DFT results

tetragonal Nb₅CN₄ (110) (space group No. 87), 14.8 Å thick film / PBEsol / average nearest-neighbor distance: 2.105 Å / slab thickness between the outermost nuclei: 13.75 Å / minimum atomic pair distance r_min: 1.998 Å
GeSi9 (space group R3m) / PBEsol / theoretical widest band gap in the vicinity of the Fermi level: 0.463 eV / theoretical energy separation between the highest filled and lowest empty states: 0.463 eV
tetragonal GeO₂ (001), 4.3 Å thick film / PBEsol+D3(BJ) (remark: doubtful: it includes the strain energy of another functional's geometry) / E_surf: 2.70 J m⁻²
cubic NiTi₃ (space group No. 221) / PET-OMat-S (machine-learned potential) / ΔEf: -0.09 eV/atom
Hf2MoWFe8 (space group P3m1) / r2SCAN / D(E) averaged from about 0.4 eV below to about 0.4 eV above EF: 0.922 states/eV per atom / spin polarization near EF: 25.50 % / largest local magnetic moment (spin contribution): 2.466 Bohr magnetons
monoclinic Sn₂SSe₃ (space group No. 6), 2D slab, 1 layer thick / HSE06@PBE (remark: doubtful) / CBM depth below vacuum: 5.16 eV
trigonal TiAl₂MgO₆ (space group No. 164), Li_Mg, 1/4 substitution / MACE-MPA-0 (machine-learned potential) / ΔE_sub: 3.93 eV
HfSe₂, 2D slab / TPSS / CBM depth below vacuum: 4.98 eV
orthorhombic MoW₂TaP₄ (space group No. 25) / PBEsol (remark: doubtful: it includes the strain energy of another functional's geometry) / ΔEf: -0.69 eV/atom
orthorhombic perovskite TaNaO₃ (001) (space group No. 62), 5.5 Å thick film / PBEsol / CBM depth below vacuum: 2.61 eV
tetragonal NiCo₃Si₈ (space group No. 139), Siᵢ⁰, supercell of 24 atoms / PBEsol / D(E) averaged from about 0.4 eV below to about 0.4 eV above EF: 0.233 states/eV per atom
zinc-blende InP (space group No. 216), As_P, 1/16 substitution / PBE / theoretical widest band gap in the vicinity of the Fermi level: 0.731 eV / theoretical energy separation between the highest filled and lowest empty states: 0.731 eV; vs measured: undoped InP (sphalerite, F-43m): band gap 1.3 eV
monoclinic Ga₃In₃S₂Se₄ (space group No. 8) / HSE06@PBE / theoretical band gap Eg: 1.21 eV
rock-salt CsCl (110), 12.5 Å thick film / PBE / E_vac − E_VBM: 5.44 eV; vs measured: CsCl (Pm-3m): ionisation energy 7.71 eV (photoelectric threshold)
rhombohedral TaZrC₂ (space group No. 166), V_Zr⁰, supercell of 28 atoms / PBEsol / average outward displacement of the defect's nearest neighbors: 0.053 Å / displacement d_max of the most displaced host atom: 0.078 Å
hcp Pt (space group P63/mmc), (10-10) surface, 9.6 Å film / PBE / D(E) averaged from about 0.4 eV below to about 0.4 eV above EF: 1.284 states/eV per atom